1. ordered BBr$_{0.5}$I$_{2.5}$ (#6): r²SCAN+D3(BJ) enthalpy of formation -0.42 eV per atom
2. NbIrSi (F-43m): r²SCAN+SOC enthalpy of formation -0.82 eV per atom
3. GaBP2 (P-4m2): r²SCAN enthalpy of formation -0.27 eV per atom
4. CdCu$_2$Mg$_2$ (#139): MS1 enthalpy of formation 0.18 eV per atom
5. Li2Sn2BrCl5 (P1): DFT-LDA enthalpy of formation -1.48 eV per atom
6. As$_4$BeGe$_2$Hg (#121): PBEsol+D3(BJ) (remark: doubtful: it includes the strain energy of another functional's geometry) enthalpy of formation 0.02 eV per atom
7. NbAl2Mn3 (P4/mmm): DFT-LDA enthalpy of formation -0.15 eV per atom
8. Cd$_2$PbSe$_3$SrTe (#6): r²SCAN enthalpy of formation -1.02 eV per atom